Simulation summary

According to DFT (PBEsol), B diffusion along the coincidence interface of Rh(111) with N-terminated wurtzite AlN(000-1) (matched at 4:3 surface cells, rotated by 30°, AlN strained by -0.1% and -0.1%) (remark: the same calculation in r2SCAN missed its lab check; an idealized interface) has a segregation energy relative to the most stable site in bulk Rh (negative = favourable) of -0.25 eV.
According to RPBE, Zr diffusion along the coincidence-site-lattice interface between Rh(111) and O-terminated α-quartz SiO<sub>2</sub>(0001) (13:4 heterointerface supercell, azimuthal angle 13.9°, misfit strain of -1.5% and -1.5% accommodated in SiO<sub>2</sub>) (remark: the same calculation in r2SCAN missed its lab check; an idealized interface; metastable, as the host can rebuild around the defect) has a segregation energy relative to the most stable site in bulk Rh (negative = favourable) of -3.45 eV.